First-principles data

1. a-InGaZnO4 at a low density of 5.24 g/cm³, Zn atom (bonded to 4 O; 2.97 Å from the defect) at an O vacancy holding two H (charge +2; as one H on metal and a hydroxyl; the missing O was bonded to 2 In and 1 Ga; nearest metals Ga at 1.8 Å, In at 2.3 Å, In at 2.4 Å, Ga at 3.2 Å and In at 3.4 Å): LAK on r2SCAN geometries (remark: such values missed their lab check; a learned potential made the glass) ⁶⁷Zn quadrupolar coupling constant C_Q 20.0 MHz
2. dried amorphous SiO2, with strained, exposed Si and 1.4 free OH per nm², reaction [C4H9S]* + HfCl4 → Cl* + [C4H9S]HfCl3 at a full inhibitor layer of butanethiol (bound by BuSH → C4H9S* + H*; 0.7 per nm²), 1.45 nm² cell, gas at 10 Pa: transition-state theory on HSE06-D3(BJ)//r2SCAN+rVV10 (remark: not checked against measurements; one patch of a glass that a learned potential made; the slab has a lower form; with estimated vibrations) base-10 logarithm of the per-site net rate in s⁻¹ at 150 °C, assuming no competing reactions -6.5, base-10 logarithm of the per-site net rate in s⁻¹ at 250 °C, assuming no competing reactions -5.2, base-10 logarithm of the per-site net rate in s⁻¹ at 350 °C, assuming no competing reactions -4.5